## Na5Al3F14 (P4/mnc), (100) surface, ending in 2 Na over half a plane of F and 2 F
DFT-r2SCAN results
surface formation energy: 0.7 J m-2

## Dy4MgRh (F-43m, #216), (110) facet, Mg-terminated, with Rh, 5 Dy and Dy6Mg2Rh2 beneath
DFT-r2SCAN results
surface formation energy: 1.2 J m-2

## La4PdO7 (C2/m, #12), (010) facet, La4PdO7-terminated, with La4PdO7 beneath
DFT-r2SCAN results
surface formation energy: 1.2 J m-2

## Ta3W (Immm, #71), (011) facet, terminated by half a plane of Ta, with Ta and W beneath
DFT-r2SCAN results
surface formation energy: 3.1 J m-2

## AgNiF5 (C2/c), (010) surface, ending in half a plane of F over 3 F
r2SCAN+U results
surface formation energy: 0.5 J m-2

## Nb2RuPdSn2 (I-42d, #122), (101) facet, terminated by half a plane of NbSn, with Pd beneath
DFT-r2SCAN results
surface formation energy: 1.9 J m-2

## Ag3(NO3)2(N3) (Cmc2_1, #36), (100) facet, O-terminated, with NO beneath
DFT-r2SCAN results
surface formation energy: 0.3 J m-2

## AgIrSbO6 (P-31c, #163), (0001) facet, terminated by half a plane of Ag, with 3 O beneath
DFT-r2SCAN results
surface formation energy: 0.4 J m-2